Calculated properties

Calculations on a surface Ta atom (bonded to 10 Ta, and to 2 C of the adsorbate; 0.1 Å above the adsorbate-free surface's top heavy atom) beside intact adsorbed HfCp(NMe2)3 on bare Ta(110) (coverage 0.81 per nm²) with r2SCAN+rVV10 (remark: partly dissociated, with a bond stretched by over 18%) yield a shortest bond length Ta-Ta of 2.80 Å, a longest bond length Ta-Ta of 3.43 Å, a shortest bond length Ta-C (to the adsorbate) of 2.56 Å and a longest bond length Ta-C (to the adsorbate) of 2.63 Å.